DFT (PBEsol) gives BeSn2Te4Zn (space group C2/m) a d_min(Be–first shell) of 2.703 Å and a d_max from Be to its first coordination shell of 2.739 Å.